Calculated properties

Compound	Case	Theory	Remark	Desorption energy of the etch product [eV]
MgCl<sub>2</sub>(10-14) surface	reaction Mg(acac)* + Cl* → Mg vacancy + MgCl(acac)(g) at a top Mg atom (originally bonded to 5 Cl), 1.56 nm² surface cell	RPBE//r²SCAN+rVV10	not checked against measurements	1.09
CuCl<sub>2</sub>(001) surface	reaction Cu(N2H4)* + 2 Cl* → Cu vacancy + CuCl2(N2H4)(g) at a top Cu atom (originally bonded to 4 Cl), 1.67 nm² surface cell	rev-vdW-DF2//r²SCAN+rVV10	not checked against measurements; a lower magnetic state may exist; a state may be metastable; its electronic state is in doubt	2.28
fluorinated α-Al<sub>2</sub>O<sub>3</sub> (0001) surface with an F coverage of 10.2 nm⁻²	reaction Al(NMe2)3* → Al vacancy + Al(NMe2)3(g) at a top Al atom (originally bonded to 3 F and 3 O), rebuilt surface geometry, in-plane cell area 1.37 nm²	rev-vdW-DF2//r²SCAN+rVV10	not checked against measurements; a state may be metastable; the starting site has a lower form; the surface has many rebuilt forms, and lower ones may exist	5.22
GaF3(01-12) at its fivefold site	reaction Ga(TMEDA)* + 3 F* → Ga vacancy + GaF3(TMEDA)(g) (TMEDA = tetramethylethylenediamine) at a top Ga atom (originally bonded to 5 F), 2.01 nm² cell	r²SCAN+rVV10	not checked against measurements	5.73
non-crystalline AlF<sub>3</sub>	reaction AlI3* → Al vacancy + AlI3(g) at a top Al atom (originally bonded to 5 F), 1.39 nm² surface cell	HSE06-D3(BJ)//r²SCAN+rVV10	not checked against measurements; a state may be metastable; one site of one small amorphous model	2.61
Cl-covered monoclinic HfO<sub>2</sub>(-111), 9.2 Cl atoms/nm²	reaction Hf(Me2amd)2* + 2 Cl* → Hf vacancy + HfCl2(Me2amd)2(g) (Me2amd = N,N'-dimethylacetamidinate) at a top Hf atom (originally bonded to 4 O and 3 Cl), 1.31 nm² surface cell	r²SCAN+rVV10	not checked against measurements; includes the strain of a crowded layer; may include a rearrangement of the surface	2.09
β-ZrF4(100)	reaction Zr(NH2)4* → Zr vacancy + Zr(NH2)4(g) at a top Zr atom (originally bonded to 6 F), 1.54 nm² cell	rev-vdW-DF2//r²SCAN+rVV10	not checked against measurements; a state may be metastable	3.72
clean In<sub>2</sub>O<sub>3</sub>(111) surface of the bixbyite phase	reaction In(Me2amd)3* + 3 H* (on O) → In vacancy holding 3 H + In(Me2amd)3(g) (Me2amd = N,N'-dimethylacetamidinate) at a top In atom (originally bonded to 5 O), 1.78 nm² surface cell	rev-vdW-DF2//r²SCAN+rVV10	not checked against measurements; a state may be metastable	2.61